When the gas-phase dissociation SnCl(OH)2 → SnCl(OH) + OH is calculated with r2SCAN-D4//ωB97X-D3(BJ) (remark: not checked against measurements), the bond dissociation energy D_0 is 1.88 eV.